- Tl₂HSBr (space group #11), (100) facet, film 18.0 angstroms in thickness: N12 EA 2.7 eV